Computed values

wurtzite AlN, substitutional strontium impurity at the aluminum site, charge 0, spin 1/2, about Cs symmetry, nucleus: Al with 4 N at 1.85 to 1.90 Å, 1.9 Å from the atom with the most spin, mean of 2 alike
functional: DFT-HSE06
remark: the sign means little, as η is near 1
quadrupole coupling constant CQ(²⁷Al): 6.18 MHz
η: 0.95